First-principles data

Compound & Symmetry & System & Method & Remark & Result \\
\hline
amorphous HfO2 with 6.7 OH per nm² & - & H2 adsorbed on a full inhibitor layer of trimethoxy(propyl)silane (bound by Si(nPr)(OMe)3 + H* → SiC5H13O2* + CH4O; 2.5 per nm²), 1.19 nm² cell, gas at 10 Pa & transition-state theory on rev-vdW-DF2//r2SCAN+rVV10 & r2SCAN+rVV10 missed its lab check on layers' densities and losses; one patch of a glass that a learned potential made; the reference surface relaxed to a lower form & log10 of the equilibrium fractional coverage by the intact molecule, ignoring reactions (250 °C) -6.8 \\
gas-phase ligand exchange NiCp2 + Al(CH3)3 → Ni(CH3)Cp + Al(CH3)2Cp & - & - & transition-state theory with Eckart tunneling on r2SCAN-D4//ωB97X-D3(BJ) & not checked against measurements; one step's saddle wasn't found in DFT & log10 of the rate constant in cm³ molecule⁻¹ s⁻¹ (100 °C, high-pressure limit) -23.9; log10 of the rate constant in cm³ molecule⁻¹ s⁻¹ (200 °C, high-pressure limit) -20.4; log10 of the rate constant in cm³ molecule⁻¹ s⁻¹ (300 °C, high-pressure limit) -18.3; log10 of the rate constant in cm³ molecule⁻¹ s⁻¹ (400 °C, high-pressure limit) -17.2 \\
free pair of neutral lanthanum and mercury atoms & - & lowest electronic state found, head-on collision, by centre-of-mass energy & scalar-relativistic r2SCAN & not checked against measurements & distance of closest approach (at 300 eV) 1.039 Å; distance of closest approach (at 1000 eV) 0.784 Å; distance of closest approach (at 3000 eV) 0.577 Å \\
free pair of neutral tellurium and bismuth atoms & - & lowest electronic state found, head-on collision, by centre-of-mass energy & scalar-relativistic r2SCAN & not checked against measurements & distance of closest approach (at 300 eV) 1.056 Å; distance of closest approach (at 1000 eV) 0.791 Å; distance of closest approach (at 3000 eV) 0.579 Å \\
gas-phase reaction HfH(NMe2)3 → Hf(NMe2)3 + H & - & - & PBE0-D3(BJ) & - & Hf-H distance to the leaving ligand in the reactant 1.872 Å; total Wiberg-Mayer bond order to the leaving ligand 0.78; relaxed force constant of the bond that breaks 151 N/m; Bader charge on the leaving ligand in the reactant -0.61 e; electronic dissociation energy to unrelaxed fragments 349 kJ/mol \\
nitrogen incorporated in place of oxygen in an amorphous In-Zn-O network (In-to-Zn ratio of 2 to 1) & - & charge -1, as a nitride ion, with N bonded to Zn at 2.04 Å, Zn at 2.13 Å, In at 2.18 Å, In at 2.28 Å, In at 2.45 Å & DFT (r2SCAN) & a learned potential made the glass; in a larger cell the conduction band may take its electrons & highest harmonic wavenumber of the defect's atoms, with the host held 508 cm-1; Bader charge of that N -1.53 e \\
the reaction Ti(NH2)(HI)I* → Ti(NH2)I* + HI* on N/Ti-terminated TiN(100) & - & - & RPBE//rev-vdW-DF2 & this method puts whole depositions too far uphill & reaction energy (each species adsorbed separately) 0.20 eV \\
H$_3$PO$_4$(aq) + Ti(OH)$_3$(OTiF$_3$)(aq) → TiF$_3$(OP(O)(OH)$_2$)(aq) + Ti(OH)$_4$(aq) & - & undissociated molecules at 1 mol/L in pure water, no explicit solvent & ωB97M-V/SMD//B3LYP-D4 & checked against only a few measurements & Gibbs energy of reaction at 25 °C 25.0 kJ/mol; electronic energy of reaction 34.2 kJ/mol \\
amorphous In-Ga-Zn oxide (In:Ga:Zn = 1:1:2) & - & O atom (bonded to 1 In, 1 Ga and 2 Zn; 2.96 Å from the defect) at interstitial H (charge +1; as a hydroxyl; nearest metals In at 2.5 Å, Zn at 2.5 Å, In at 2.7 Å, In at 2.7 Å and Zn at 2.7 Å) & DFT (r2SCAN) & such values missed their lab check; a learned potential made the glass & quadrupole coupling C_Q of ¹⁷O -2.28 MHz; field-gradient asymmetry η 0.45 \\
OH adsorbate on Si(111) with a complete Si–CH$_3$ termination layer & - & coverage 0.87 per nm², intact & HSE06-D3//r2SCAN+rVV10 & not checked against measurements; a bond of the surface opens & adsorption energy (negative if bound) -1.30 eV \\
gaseous TiF4(SMe2) & - & name: (dimethyl sulfide)tetrafluorotitanium & ωB97M-V without VV10//ωB97X-D3(BJ) & not checked against measurements & mean static electronic polarizability 12.2 Å³ \\
gaseous [Sr(Me-amd)2]2 & - & Me-amd: N,N'-dimethylacetamidinato & PBE0-D3(BJ) & - & shortest Sr-N distance (centre to ligand) 2.496 Å; longest Sr-N distance (centre to ligand) 2.712 Å; intrinsic atomic orbital charge on the central Sr 1.77 e; Bader charge on the central Sr 1.61 e; distance between the two central atoms 3.383 Å \\
(118)[1-10] symmetric tilt grain boundary in MoSi$_2$ with the C11b structure & - & - & DFT (PBEsol) & not checked against measurements & grain boundary energy 2.172 J/m² \\
the reaction SiClCH3* → SiCH3* + Cl* on Co/Si-terminated CoSi(100) & - & - & rev-vdW-DF2 & not checked against measurements & reaction energy (each species adsorbed separately) 0.14 eV \\
SnF$_4$ surface with (001) orientation & - & reaction Sn* + 4 F* + 4 HCl(g) → Sn vacancy + SnCl4(g) + 4 HF(g) at a top Sn atom (originally bonded to 6 F), 1.65 nm² cell & rev-vdW-DF2//r2SCAN+rVV10 & r2SCAN+rVV10 missed its lab check on which materials etch & overall reaction energy per atom removed 1.80 eV \\
clean Mo(110) & - & MoO2Br2 adsorbed on a full inhibitor layer of bis(dimethylamino)dimethylsilane (bound by SiMe2(NMe2)2 → SiC6H17N2* + ½ H2; 2.0 per nm²), 1.54 nm² cell & optB88-vdW//r2SCAN+rVV10 & not checked against measurements; it binds more strongly between the inhibitors; the adsorbed precursor is ionized, so this holds only at about one per cell & molecular adsorption energy (negative if bound) -1.48 eV \\
amorphous Ga-Zn oxide (Ga:Zn = 1:5) & - & O atom (bonded to 4 Zn; 3.70 Å from the defect) (the higher in coupling of 2 such) at interstitial H (charge -1; as a hydroxyl; nearest metals Zn at 2.3 Å, Zn at 2.4 Å, Ga at 2.5 Å, Zn at 2.5 Å and Zn at 2.6 Å) & HSE06 on r2SCAN geometries & such values missed their lab check; a learned potential made the glass; it may ionize in a larger cell; metals trap two of the electrons, and in HSE06 such forms are almost never as stable as charge +1; includes a lasting rearrangement of the glass; the sign means little, as η is near 1 & quadrupole coupling C_Q of ¹⁷O 1.24 MHz \\
α-quartz SiO2 & P3221 & interstitial O next to interstitial O, charge +1, spin 1/2, about C2 symmetry, nucleus: O with 2 Si at 1.64 Å, 2.08 Å from the atom with the most spin, mean of 2 alike & r2SCAN on HSE06 geometries & - & net spin on the atom (in its Voronoi cell) -0.021 electrons \\
the gas-phase dissociative electron attachment e⁻ + Mg(NEtMe)(OH) → Mg(NEtMe) + OH⁻ & - & - & B2GP-PLYP-D3(BJ)//ωB97X-D3(BJ) & not checked against measurements & thermochemical threshold energy at 0 K 2.93 eV \\
dissociation of adsorbed CH$_2$CNCH$_2$ into adsorbed CH$_2$NCCH and H on the Ni/Si-terminated NiSi(111) surface & - & - & harmonic transition-state theory on optB88-vdW//rev-vdW-DF2 & the same calculation in rev-vdW-DF2 missed its lab check on barriers & log10 of the backward rate constant in s⁻¹ (300 °C, per site at unit coverages) 3.0 \\
Ni$_3$Mg$_2$Si Laves phase & - & - & r2SCAN + Boltzmann transport & this method missed its lab check & phonon-limited resistivity at 373 K (along a) 31.0 μΩ cm; phonon-limited resistivity at 373 K (along c) 8.73 μΩ cm; phonon-limited resistivity at 373 K (averaged over directions) 16.7 μΩ cm \\
thermal ALD of IrAl on Al/Ir-terminated IrAl(110) using IrCl(CO)$_3$, AlI$_3$ and H$_2$ in sequence & - & doses: 10 Pa for 2 s then 100 Pa for 10 s then 100 Pa for 10 s, with 5 s purges & a mean-field microkinetic model on rev-vdW-DF2 (worse than guessing on published processes) & this model missed its lab check; growth from the precursor alone may be false; the model has no sink for the precursor's carbon, so any that stays limits growth; saturation is unsure, as dense layers rebuild the surface; by-products leave only because the model's crowding weakens their binding; self-limited growth, off the film's composition, with solid Al2O3 favoured & net Al growth per cycle (100 °C) 0.62 atoms/nm²; net Ir growth per cycle (100 °C) 3.5 atoms/nm² \\
titanium silicide TiSi$_2$ & Cmcm & Ti lattice sites left vacant at random, 3.0 per 100 lattice sites, or 9% of the Ti sites & r2SCAN on PBEsol geometries & - & rough share of the projected density of states at the Fermi level (on Ti) 80 %; rough share of the projected density of states at the Fermi level (on Si) 20 % \\
bare anatase TiO$_2$(101) slab & - & ordered monolayer of the thiol C12H26S (R-SH → RS* + H*, R = dodecyl, H* on a surface anion), 2.58 molecules per nm², 1 per cell & BEEF-vdW on rev-vdW-DF2 geometries & not checked against measurements; protons moved, so the layer isn't quite the equation's product & reaction energy per molecule (from the uncoated surface and the gas, negative if favourable) -1.35 eV \\